First-principles data

formula	symmetry	theory	result	expt.
Eu2CrTaO6	P2_1/c	DFT-PBE	largest atomic moment 6.56 μB; magnetisation 1.04 T; size of the spin polarisation at Fermi level 100 %; lead of parallel spins over the best other order -65 meV per magnetic atom	-
Zr2Fe11Si6	R-3m	DFT-r2SCAN	magnetic moment 0.00 μB/atom	-
CaO	F-43m	DFT-r2SCAN	theoretical band gap 3.76 eV	CaO (rocksalt, Fm-3m): band gap 6.9 eV
CaGeI4	C2/m	G0W0 with spin-orbit coupling	theoretical band gap 3.47 eV	-
FeV2O4	I4_1/amd	DFT-r2SCAN	formation energy -2.25 eV/atom	-
RbP2N3Se	P2_1	r2SCAN+rVV10	volume 17.1 Å³/atom	-
β1-trinickel silicide	-	DFT-PBE	magnetic moment 0.00 μB/atom	-
K2HgGeS4	I-42m	HSEsol	theoretical least direct gap 3.33 eV; theoretical band gap with spin-orbit coupling 3.28 eV; density 4.13 g/cm³; energy above competing phases 11 meV/atom	-
Tm2Sc3S5	R-3m	DFT-PBE	formation energy -1.91 eV/atom	-
La3RuI3	P2_1/m	r2SCAN+rVV10	formation energy -1.27 eV/atom	-
CsAcMo2O8	P-3m1	DFT-HSE06	theoretical least direct gap 6.04 eV; density 4.03 g/cm³	-
FeOCl	Imm2	r2SCAN+U	magnetic moment 0.00 μB/atom	-
RbAgS	P4/nmm	DFT-r2SCAN	magnetic moment 0.00 μB/atom	-
Cu2BeSiTe4	I-42m	r2SCANh	theoretical least direct gap 1.11 eV; density 5.60 g/cm³	-
K4Sb3AsO12	R-3m	DFT-r2SCAN	density 4.75 g/cm³; energy above competing phases 93 meV/atom; cohesive energy 4.08 eV/atom	-
YIr3B	Pm-3m	DFT-r2SCAN	volume 14.8 Å³/atom	-